[r2SCAN+rVV10] antipolar o-Hf₀.₂₅Zr₀.₇₅O₂ (Pbca) with 12.5% Gd cation substitution compensated by 3.12% vacancies on the O sublattice, stress-free, one quasi-random Zr21Hf7Gd4O62 cell: unit-cell volume per cation site = 34.48 Å³
[r2SCAN+rVV10] vacancy-compensated Sn-doped zinc-blende ZnO (Sn on 4.17% and vacancies on 4.17% of cation sites), stress-free, one quasi-random Zn44Sn2O48 cell: unit-cell volume per cation site = 23.57 Å³
[r2SCAN+rVV10] antipolar o-ZrO₂ (Pbca) with 6.25% of cation sites occupied by Zn and 6.25% by Mo, stress-free, one quasi-random Zr28Zn2Mo2O64 cell: unit-cell volume per cation site = 33.25 Å³
[r2SCAN+rVV10] Hf₀.₅Zr₀.₅O₂:(Sc,F) in the polar Pca2₁ phase, 3.12% cation-site Sc and 1.56% anion-site F, stress-free, one quasi-random Zr16Hf15ScO63F cell: unit-cell volume per cation site = 33.50 Å³, average polar anion displacement relative to the fluorite structure = 0.286 Å